First-principles data

| Crystal | Symmetry | System | Theory | Remark | Pair binding energy (negative = bound) [eV] |
|---|---|---|---|---|---|
| Sr3Ca5LuAs6 | P31m | middle pair | r²SCAN | - | 0.097 |
| IMo2SSe6Ta2 | No. 8 | dopants far apart | LDA | doubtful: it includes the strain energy of another functional's geometry | 0.163 |
| Hf9N4Ti | No. 1 | dopants far apart | HSE | doubtful: it includes the strain energy of another functional's geometry | -0.042 |
| Be7Cu8Fe | No. 227 | dopants far apart | HISS | doubtful: it includes the strain energy of another functional's geometry | 0.180 |
| Al4Co7IrTa4 | No. 38 | middle impurity pair | PET-OMat-S (machine-learned potential) | - | -0.074 |
| As2CaSb2Sr7 | No. 71 | near configuration | HSE12 | doubtful: it includes the strain energy of another functional's geometry | -0.020 |
| Pt7SbS8 | P1 | middle pair | r²SCAN | - | 0.638 |
| In2Ta2CO7 | P-1 | close pair | GGA-PBEsol | - | -5.588 |
| Cu4Hg2ISn2Te7 | No. 8 | dopants far apart | LDA | doubtful: it includes the strain energy of another functional's geometry | -0.060 |
| LaSi4Zr7 | No. 5 | middle impurity pair | mBEEF | doubtful: it includes the strain energy of another functional's geometry | -0.147 |
| CrMg5O18Si6 | No. 46 | dopants far apart | r²SCAN+rVV10 | doubtful: it includes the strain energy of another functional's geometry | -0.025 |
| La6Ag6BiSb5 | P-62m | close pair | SG4 | doubtful: it includes the strain energy of another functional's geometry | -0.018 |